Compound	Symmetry	System	Method	Result
SiO2	P6322	-0.8% uniaxial strain along [11-20]	SevenNet-l3i5 (machine-learned potential)	strain energy per atom 0.254 meV atom⁻¹; tension-positive uniaxial stress -0.604 GPa
NbY3O7	Cmcm, no. 63	-	PBEsol	direction-averaged hole mass m_h (harmonic mean) 2.020 m_0
SnNiIrZr	R3m, no. 160	uniaxially strained by +2.4% along [11-20]	PBEsol	V/N 16 Å³/atom
Pd8Ge2Bi	C2/m, no. 12	-	r2SCAN+SOC	N(E) within ~0.4 eV of E_F 0.391 states/eV per atom